Computed values

At the DFT (r2SCAN) level, an unsupported Ø 0.45 nm nanowire with [100] axial orientation, made of Al (space group Fm-3m, No. 225) (4 atoms per repeat) (remark: not checked against measurements; magnetic here, unlike the bulk, perhaps spuriously) shows an energy per atom relative to the bulk crystal at 0 K of 1.352 eV per atom and a (E − E_bulk)/A at 0 K (A the nominal surface area) of 1.54 J/m². According to RPBE on rescaled r2SCAN geometries, a freestanding 4.01 nm (111) film of ScAl3 (space group Pm-3m, No. 221) (17 atomic layers) (remark: not checked against measurements) has an energy per atom relative to the bulk crystal at 0 K of 0.059 eV per atom and a (E − E_bulk)/A at 0 K (A the nominal surface area) of 1.09 J/m². According to PBEsol on rescaled r2SCAN geometries, a free-standing 1.28 nm diameter [001] nanowire of WSi2 (space group I4/mmm) (75 atoms per repeat, as W25Si50) (remark: not checked against measurements) has an energy per atom relative to the bulk crystal at 0 K of 0.707 eV per atom and a (E − E_bulk)/A at 0 K (A the nominal surface area) of 2.71 J/m². At the RPBE on rescaled r2SCAN geometries level, an unsupported Ø 0.94 nm nanowire with [2-1-10] axial orientation, made of Ru (space group P63/mmc, No. 194) (14 atoms per repeat) (remark: not checked against measurements) shows an energy per atom relative to the bulk crystal at 0 K of 1.023 eV per atom and a (E − E_bulk)/A at 0 K (A the nominal surface area) of 2.80 J/m². At the DFT (r2SCAN) level, an unsupported Ø 0.97 nm nanowire with [110] axial orientation, made of Ir (space group Fm-3m, No. 225) (14 atoms per repeat) (remark: not checked against measurements; magnetic here, unlike the bulk, perhaps spuriously) shows an energy per atom relative to the bulk crystal at 0 K of 1.117 eV per atom and a (E − E_bulk)/A at 0 K (A the nominal surface area) of 3.03 J/m². According to PBEsol on rescaled r2SCAN geometries, a free-standing 0.43 nm thick (100) film of Mo3Al (space group Pm-3n) (3 atomic layers, both faces Al/Mo-terminated) (remark: not checked against measurements) has a per-atom excess energy E_exc vs. bulk (0 K, extra atoms vs. Al metal) of 1.220 eV per atom and an E_excess/A_nominal at 0 K (surplus atoms vs. metallic Al) of 2.83 J/m². At the PBEsol on rescaled r2SCAN geometries level, a freestanding 1.72 nm (110) film of AlPt (space group P213, No. 198) (30 atomic layers, both faces Al-terminated and cut 0.65 Å above the next Al/Pt layer) (remark: not checked against measurements) shows an energy per atom relative to the bulk crystal at 0 K of 0.211 eV per atom and a (E − E_bulk)/A at 0 K (A the nominal surface area) of 2.02 J/m². At the RPBE on rescaled r2SCAN geometries level, an unsupported Ø 1.05 nm nanowire with [100] axial orientation, made of NiSi2 (space group Fm-3m, No. 225) (36 atoms per repeat, as Ni12Si24) (remark: not checked against measurements) shows an energy per atom relative to the bulk crystal at 0 K of 0.368 eV per atom and a (E − E_bulk)/A at 0 K (A the nominal surface area) of 1.15 J/m². According to DFT (r2SCAN), a freestanding 1.78 nm (11-20) film of MoP (space group P-6m2, No. 187) (11 atomic layers) (remark: not checked against measurements; magnetic here, unlike the bulk, perhaps spuriously) has an energy per atom relative to the bulk crystal at 0 K of 0.260 eV per atom and a (E − E_bulk)/A at 0 K (A the nominal surface area) of 2.57 J/m². According to RPBE on rescaled r2SCAN geometries, a freestanding 0.59 nm (001) film of TaAs (space group I41md, No. 109) (4 atomic layers, unlike faces with the top one Ta-terminated) (remark: not checked against measurements) has an energy per atom relative to the bulk crystal at 0 K of 0.733 eV per atom and a (E − E_bulk)/A at 0 K (A the nominal surface area) of 1.94 J/m². According to RPBE on rescaled PBEsol geometries, a free-standing 0.52 nm thick (100) film of Co (space group Fm-3m) (3 atomic layers) (remark: not checked against measurements) has an energy per atom relative to the bulk crystal at 0 K of 0.589 eV per atom and a (E − E_bulk)/A at 0 K (A the nominal surface area) of 2.25 J/m². According to RPBE on rescaled r2SCAN geometries, an unsupported Ø 0.83 nm nanowire with [10-10] axial orientation, made of WC (space group P-6m2, No. 187) (26 atoms per repeat, as W13C13) (remark: not checked against measurements) has an energy per atom relative to the bulk crystal at 0 K of 1.241 eV per atom and a (E − E_bulk)/A at 0 K (A the nominal surface area) of 3.88 J/m². At the PBEsol on rescaled r2SCAN geometries level, an unsupported Ø 0.44 nm nanowire with [0001] axial orientation, made of TaN (space group P-6m2, No. 187) (4 atoms per repeat, as Ta2N2) (remark: not checked against measurements) shows an energy per atom relative to the bulk crystal at 0 K of 2.316 eV per atom and a (E − E_bulk)/A at 0 K (A the nominal surface area) of 3.79 J/m². At the DFT (r2SCAN) level, an unsupported Ø 0.93 nm nanowire with [100] axial orientation, made of RuSi (space group Pm-3m, No. 221) (16 atoms per repeat, as Ru8Si8) (remark: not checked against measurements; magnetic here, unlike the bulk, perhaps spuriously) shows an energy per atom relative to the bulk crystal at 0 K of 0.747 eV per atom and a (E − E_bulk)/A at 0 K (A the nominal surface area) of 2.25 J/m². According to PBEsol on rescaled r2SCAN geometries, an unsupported Ø 0.79 nm nanowire with [001] axial orientation, made of TiSi2 (space group Fddd, No. 70) (with a the shortest axis and c the longest, 30 atoms per repeat, as Ti10Si20) (remark: not checked against measurements; partly reconstructed from the ideal cut) has an energy per atom relative to the bulk crystal at 0 K of 0.949 eV per atom and a (E − E_bulk)/A at 0 K (A the nominal surface area) of 2.17 J/m². According to RPBE on rescaled r2SCAN geometries, a freestanding 0.66 nm (111) film of Rh (space group Fm-3m, No. 225) (3 atomic layers) (remark: not checked against measurements) has an energy per atom relative to the bulk crystal at 0 K of 0.475 eV per atom and a (E − E_bulk)/A at 0 K (A the nominal surface area) of 1.78 J/m².